Computed values

ruthenium silicide (Ru3Si) (space group I-4) was studied in r²SCAN, where its formation energy equals -0.2 eV per atom.
Within r2SCAN+U, CoFeSc2GaO7 (space group P63mc) is found to have a formation energy of -2.6 eV per atom.
Within HSE, thallium ruthenium oxide (TlRuO3) (space group R-3) is found to have a formation energy of -0.9 eV per atom.
scandium aluminum selenide (ScAlSe3) (space group Pnma) (ISPIN = 1) was studied in r2SCAN+rVV10, where its formation energy equals -1.5 eV per atom.
Cd2AsSe4F (space group Pbcn) was studied in r2SCAN+rVV10, where its formation energy equals -0.7 eV per atom.
the Ru-Bi compound Ru3Bi5 (space group P-3) was studied in r2SCAN+rVV10, where its formation energy equals 0.1 eV per atom.
lanthanum copper titanium oxide (La2CuTi4O12) (space group Cmmm) was studied in HSE, where its formation energy equals -3.0 eV per atom.
Within r²SCAN, the Ti-Cr-Al-Sn compound Ti4Cr2AlSn (space group P-4m2) is found to have a formation energy of -0.3 eV per atom.
SnMoN2 (space group P2/m) was studied in r2SCAN+rVV10, where its formation energy equals -0.3 eV per atom.
chromium ruthenium oxide (CrRuO5) (space group P21/c) was studied in r2SCAN+rVV10, where its formation energy equals -1.4 eV per atom.
Within r²SCAN, thallium mercury nickel oxide (Tl3HgNi4O14) (space group R-3m) is found to have a formation energy of -0.8 eV per atom.
Within r²SCAN, lead platinum oxide (PbPtO2) (space group Imma) is found to have a formation energy of -0.9 eV per atom.
the Re-Ru-Ir compound ReRuIr2 (space group Cmcm) was studied in r²SCAN, where its formation energy equals -0.2 eV per atom.
the Co-Ir-Be compound CoIr2Be (space group P4/mmm) was studied in r²SCAN, where its formation energy equals -0.2 eV per atom.
Within r²SCAN, gadolinium ruthenium oxide (GdRuO3) (space group Pnma) is found to have a formation energy of -2.4 eV per atom.
Within r2SCAN+rVV10, niobium cobalt arsenide (NbCo2As3) (space group P-6m2) (ISPIN = 1) is found to have a formation energy of -0.4 eV per atom.
platinum tungsten selenide (PtWSe3) (space group P312) was studied in r2SCAN+rVV10, where its formation energy equals -0.5 eV per atom.
Within HSE, nickel scandium rhodium oxide (NiScRhO5) (space group P21/c) is found to have a formation energy of -1.7 eV per atom.
scandium gold phosphide (Sc2Au3P4) (space group C2/m) was studied in r2SCAN+rVV10, where its formation energy equals -0.6 eV per atom.
gallium niobium oxide (GaNbO3) (space group P21/c) was studied in r²SCAN, where its formation energy equals -2.3 eV per atom.
Na3MoO4F (space group Pnma) was studied in r2SCAN+rVV10, where its formation energy equals -2.4 eV per atom.
Zn2HfGeO6 (space group R3) was studied in r2SCAN+rVV10, where its formation energy equals -2.3 eV per atom.
cobalt bromide (CoBr2) (space group Pnnm) was studied in r2SCAN+rVV10, where its formation energy equals -0.6 eV per atom. Measurements on CoBr2 (hexagonal, P-3m1) find a formation enthalpy of -215.7 kJ/mol (298 K).
Within r²SCAN, Ir2Si3 (space group P21/c) is found to have a formation energy of -0.5 eV per atom.